Simulation summary

At the TASK on r2SCAN geometries level, Si-doped Ge (Fd-3m, 8.1×10²⁰ cm⁻³, 1.85 at.% substitutional Si) (neutral dopants in a periodic supercell, undoped r2SCAN lattice parameters, without SOC, CBM taken at L) (remark: the same calculation in HSE06 missed its lab check; other states lie between the host-like edges; the band edge that is followed isn't the host's outermost in this method) shows a calculated energy gap change due to doping, between the band edges of host character of 0.017 eV.
At the scalar-relativistic ωB97M-V level, the H–La pair (neutral atoms, isolated) (zero of energy at infinitely separated atoms, lowest electronic state obtained) (remark: not checked against measurements) shows a potential energy of interaction with the atoms 0.6 Å apart of 87.68 eV, a potential energy of interaction with the atoms 0.7 Å apart of 53.92 eV, a potential energy of interaction with the atoms 0.8 Å apart of 33.24 eV, a potential energy of interaction with the atoms 0.9 Å apart of 20.42 eV, a potential energy of interaction with the atoms 1 Å apart of 12.36 eV and a potential energy of interaction with the atoms 1.1 Å apart of 7.183 eV.
According to PBE0-D3(BJ), the gas-phase reaction Al(CH3CH(CH2)CH3)2(N(CH3)2) → Al(CH3CH(CH2)CH3)(N(CH3)2)(CH3) + CH3CHCH2 (remark: the same calculation in ωB97M-V missed its lab check on main-group barriers) has an activation enthalpy ΔH‡ at 298 K, one step of 170.5 kJ mol⁻¹ and an entropy of activation at 298 K and 1 bar for a single step of -7 J/(mol K).
At the ωB97M-V without VV10//ωB97X-D3(BJ) level, gaseous TeBr(NH2) (name: amidobromotellurium) (remark: not checked against measurements) shows an orientationally averaged static electronic polarizability of 10.9 Å3.
At the ωB97M-V/C-PCM//B3LYP-D4 level, Si(OSiH$_{3}$)$_{2}$Cl–OSiH$_{3}$ + H2O (aqueous Si–O cleavage assisted by H$_{3}$PO$_{4}$, SiO$_{2}$ cluster model) (1 M etchant, 3 more waters treated explicitly, associative channel) (remark: this method missed its lab check; a structure keeps a stray imaginary mode) shows a relative free energy ΔG of the adduct IM1 at 25 °C (separated reactants taken as zero) of 45.7 kJ mol⁻¹.
At the ωB97M-V with measured sublimation enthalpies level, the balanced reaction RuO$_{4}$(g) + 2 N$_{2}$H$_{4}$(g) ⟶ Ru(s) + 4 H$_{2}$O(g) + 2 N$_{2}$(g) (remark: this method missed its lab check) shows a ΔH(298 K) of reaction of -11.26 eV.
According to r2SCAN, interfacial C in the Mo(110)/N-TiN(111) coincidence interface (N-terminated TiN) (one solute per 0.98 nm² of interface, lattice-matched at 14:13 surface cells with a 0.8° twist, mismatch strain of 0.2% and -2.7% taken up by TiN) (remark: not checked against measurements; an idealized interface, with no sites tried inside the TiN; the fracture surfaces are metastable) has a free-surface segregation energy from an interstitial site in bulk Mo (negative if bound), solute on the Mo fracture surface of -2.41 eV.
According to DD-PBE0 on HSE06 geometries, V$_{O}$–Si$_{Al}$ in corundum (Al$_{2}$O$_{3}$) (charge -2, spin 1/2, about C1 symmetry, nucleus: Al with 5 O at 1.88 to 2.06 Å, 2.29 Å from the atom with the most spin) (remark: the isotropic part lacks core polarization) has an isotropic ²⁷Al HFCC of 21.5 MHz and an axial part b of the aluminum-27 hyperfine interaction (A∥ = A$_{iso}$ + 2b) of 3.70 MHz.
According to LAK on r2SCAN geometries, the metal atom (of those within 4 Å) whose 1s level changes most at interstitial H (charge +1) in amorphous InGaZnO$_{4}$ quenched at 270 K/ps (remark: such values missed their lab check; a learned potential made the glass; some sites include a lasting rearrangement of the glass) has an arithmetic mean of the unsigned ⁷¹Ga quadrupole couplings C_Q (eQV_zz/h) at 12 such gallium sites of 17.9 MHz, a smallest magnitude of the ⁷¹Ga quadrupole coupling constant C_Q over 12 sites where the metal is Ga of 6.9 MHz, a highest gallium-71 quadrupolar coupling magnitude C_Q across 12 sites where the atom is gallium of 28.6 MHz, a standard deviation (1σ) of the magnitude of the ⁷¹Ga quadrupolar coupling constant C_Q over 12 sites where that atom is Ga of 6.5 MHz, a size of the quadrupole coupling C_Q of ⁷¹Ga (mean over the 9 sites where it's bonded to 4 O) of 17.0 MHz and a size of the quadrupole coupling C_Q of ⁷¹Ga (mean over the 3 sites where it's bonded to 5 O) of 20.4 MHz.
According to HSE06, F_ad on free-standing ML 2H-MoS$_{2}$ (remark: such values missed their lab check) has an E(+/0) - E$_{VBM}$ of 0.93 eV, an E$_{CBM}$ - E(+/0) of 1.29 eV, a (+1/0) charge transition level relative to the vacuum level of -5.44 eV, an E(0/-) - E$_{VBM}$ of 1.48 eV, an E$_{CBM}$ - E(0/-) of 0.74 eV and a (0/-1) charge transition level relative to the vacuum level of -4.89 eV.
At the r2SCAN level, Si-doped wurtzite Al$_{0.75}$Sc$_{0.25}$N with Si on 12.5% of cation sites and charge-compensating vacancies on 4.17% of cation sites (0 GPa, one Al$_{28}$Sc$_{12}$Si$_{6}$N$_{48}$ quasirandom supercell, lowest of the unconstrained ferroelectric switching paths found, 48 formula units) (remark: not checked against measurements) shows an energy barrier to polarisation reversal, ΔE$_{b}$ of 63.6 meV per formula unit.
At the r2SCAN level, V$_{O}$–Mg$_{Hf}$ in HfZrO$_{4}$ (space group Pc) (polar o-phase, (001) planes stacked Hf/Zr/Hf/Zr, q = -2, O site with 2 × d(Hf–O) of 2.13–2.25 Å and 2 × d(Zr–O) of 2.13–2.26 Å) (remark: the vacancy's electrons may be shared out unevenly) shows a net Bader charge of one oxygen atom located 3.1 Å from the centre of the defect of -1.33 e, a net Bader charge of one oxygen atom located 3.2 Å from the centre of the defect of -1.34 e, a net Bader charge of one oxygen atom located 3.3 Å from the centre of the defect of -1.36 e, a net Bader charge of one oxygen atom located 3.5 Å from the centre of the defect of -1.32 e, a net Bader charge of one oxygen atom located 3.7 Å from the centre of the defect of -1.35 e and a net Bader charge of one oxygen atom located 4.3 Å from the centre of the defect of -1.33 e.
According to transition-state theory with Eckart tunneling on r2SCAN-D4//ωB97X-D3(BJ), the addition channel of the gas-phase MoO$_{2}$F$_{2}$ + N$_{2}$H$_{4}$ reaction leading to MoO(NH$_{2}$NH)(OH)F$_{2}$ (remark: not checked against measurements; may be far slower at low pressure) has a log10(k$_{∞}$/cm³ molecule⁻¹ s⁻¹) at 100 °C of -19.4, a log10(k$_{∞}$/cm³ molecule⁻¹ s⁻¹) at 200 °C of -18.5, a log10(k$_{∞}$/cm³ molecule⁻¹ s⁻¹) at 300 °C of -17.9 and a log10(k$_{∞}$/cm³ molecule⁻¹ s⁻¹) at 400 °C of -17.4.
At the LAK ΔSCF on r2SCAN geometries level, an O atom (of a hydroxyl; neighbours Ga at 1.89 Å (which has 3 O), In at 2.13 Å (6 O); H at 1.008 Å; 1.01 Å from the defect) at an O vacancy holding two H (charge +2; as one H on metal and a hydroxyl; the missing O was bonded to 2 In, 1 Ga and 1 Zn; nearest metals Ga at 1.9 Å, Zn at 2.4 Å, In at 2.7 Å, In at 3.0 Å and In at 3.7 Å) in amorphous oxide with a metal composition of In:Ga:Zn = 3:2:1 (remark: a learned potential made the glass; without the cell's charged background, about 0.2 eV higher per unit of positive charge) shows a ΔE$_{B}$(O 1s) with respect to the pristine-film O average of 1.70 eV.
According to scalar-relativistic r2SCAN, the Si–Mo pair (neutral atoms, isolated) (most stable electronic state found) has a HOMO level at 1.1 Å separation of -3.84 eV, a HOMO level at 1.2 Å separation of -3.09 eV, a HOMO level at 1.3 Å separation of -3.51 eV, a HOMO level at 1.4 Å separation of -3.83 eV, a HOMO level at 1.5 Å separation of -4.09 eV and a HOMO level at 1.6 Å separation of -4.30 eV.
According to r2SCAN+rVV10, the band of the Si-Ge stretch of GeH3 bonded to Si (mixed with the motion of the slab's own bonds; one mode per cell) at the reacting site after the step GeH4(g) → GeH3* + H* (at the two atoms of one dimer (bare Si and bare Si)) on clean Si0.25Ge0.75(001)-2×1 (cell area 2.5 nm²) (remark: the product may have lower forms) has a harmonic vibrational wavenumber ν̃ of 417 cm-1.